Within PBEsol, Ge diffusion along the coincidence interface of Cu(111) with Si-terminated 3C-SiC(111) (13:9 lattice match, 13.9° rotation, strains of -1.4% and -1.4% in SiC) (remark: the same calculation in r2SCAN missed its lab check; an idealized interface) is found to have an Em of the substitutional Ge–Cu vacancy pair along [-101] of 0.93 eV and an Em of the substitutional Ge–Cu vacancy pair along [1-21] of 0.93 eV.